Au4Ga3Sb3 (P3m1), (0001) surface | r2SCAN | surface energy 0.40 J/m²
Ag1 Ga1 S4 Zn2 (I-42m), neutral missing S atom (v_S), S-rich growth conditions | r2SCAN | formation energy 2.89 eV